| crystal | functional | length of the newly formed Sc–H bond in the first product [angstrom] | Sc–H Mayer bond order in the first product (new bond) | Sc Hirshfeld charge (first product) [e] | d(B–Br) of the new bond in the second product [angstrom] | Mayer bond index for the B-Br bond formed in the second product | q_Hirshfeld(B) in product 2 [e] |
|---|---|---|---|---|---|---|---|
| the gas-phase ligand exchange ScHBr2 + BH3 → ScH2Br + BH2Br | ωB97X-D3(BJ) | 1.80 | 0.96 | 0.69 | 1.89 | 1.34 | 0.15 |